When the complex formed by Ba substituting for Hf and S substituting for O in monoclinic hafnium(IV) oxide (charge +1, spin 1/2, on the O site with 3 Hf at a mean 2.08 Å, about C1 symmetry, nucleus: Hf with 7 O at 2.09 to 2.27 Å and 1 S at 2.54 Å, 2.54 Å from the atom with the most spin) is calculated with DD-PBE0 on HSE06 geometries (remark: this charge is never the stable one; the isotropic part lacks core polarization), the ¹⁷⁷Hf Fermi contact hyperfine interaction is -6.34 MHz and the axial part (A∥ − A_iso)/2 of the ¹⁷⁷Hf hyperfine tensor is 0.34 MHz.